We ran MACE-MPA-0 (machine-learned potential) on BiCdS$_{2}$Br (space group C2/m) and found that its E$_{f}$ is -0.6 eV/atom. We ran PBEsol on SnAgSb (space group F-43m) and found that its E$_{f}$ is 0.0 eV/atom. We ran AM05 on Al$_{2}$ZnY$_{3}$ (space group P4/mmm) and found that its E$_{f}$ is -0.4 eV/atom. We ran r2SCAN+rVV10 on YSi$_{2}$NbO$_{8}$ (space group I-4) and found that its E$_{f}$ is -3.2 eV/atom. We ran PBEsol on Rb2TiF6 (space group Fm-3m) and found that its E$_{f}$ is -3.3 eV/atom. When CuYSe$_{2}$ (space group P3m1) is calculated with PET-OMAD-S (machine-learned potential), the E$_{f}$ is -1.2 eV/atom. When Al3GaN2As2 (space group Cmm2) is calculated with r2SCAN, the E$_{f}$ is -0.6 eV/atom. We ran HSE06 on Sn$_{2}$Ag$_{2}$LaSr (space group P-3m1) and found that its E$_{f}$ is -0.6 eV/atom. We ran PET-MAD-S 1.6 (machine-learned potential) on Zn$_{2}$Pd$_{2}$Ca (space group I4/mmm) and found that its E$_{f}$ is -0.6 eV/atom. When BiIrTi (space group F-43m) is calculated with PBEsol, the E$_{f}$ is -0.5 eV/atom. When Y$_{2}$SiS (space group P4/mmm) is calculated with LDA, the E$_{f}$ is -1.6 eV/atom. We ran r2SCAN on WCd$_{2}$MgO$_{6}$ (space group R3) and found that its E$_{f}$ is -2.1 eV/atom. We ran r2SCAN on Ir3SnPb2 (space group R32) and found that its E$_{f}$ is 0.0 eV/atom. We ran HSE06 on AlGa$_{5}$In$_{2}$As$_{8}$ (space group P3m1) (remark: doubtful: it includes the strain energy of another functional's geometry) and found that its E$_{f}$ is -0.4 eV/atom. When Al$_{3}$CoTa$_{2}$ (space group R-3m) is calculated with HSE06, the E$_{f}$ is -0.3 eV/atom. We ran optB88-vdW on Mg3Sc3Cu2 (space group P-62m) and found that its E$_{f}$ is -0.1 eV/atom. We ran PET-OMAD-S (machine-learned potential) on AlCdBa (space group I4/mmm) and found that its E$_{f}$ is -0.2 eV/atom. When ordered TiSi$_{0.25}$Ge$_{0.75}$ (space group Cm) is calculated with LDA, the E$_{f}$ is -0.7 eV/atom. We ran r2SCAN on Mo$_{2}$LaSi$_{2}$C (space group P4/mmm) and found that its E$_{f}$ is -0.5 eV/atom. When Sc$_{2}$SeTe$_{2}$ (space group R-3m) is calculated with r2SCAN+rVV10, the E$_{f}$ is -1.6 eV/atom. When Ga$_{2}$CS (space group I-42d) is calculated with PET-OMat-S+D3(BJ) (machine-learned potential), the E$_{f}$ is -0.2 eV/atom. When AuPt$_{2}$Hf$_{3}$ (space group P4/mmm) is calculated with revTPSS (remark: doubtful: it includes the strain energy of another functional's geometry), the E$_{f}$ is -0.8 eV/atom. We ran r2SCAN+rVV10 on Fr$_{3}$TeSe (space group P-6) and found that its E$_{f}$ is -1.2 eV/atom. We ran PBEsol on AlIrCoTi (space group Pmmm) and found that its E$_{f}$ is -0.7 eV/atom.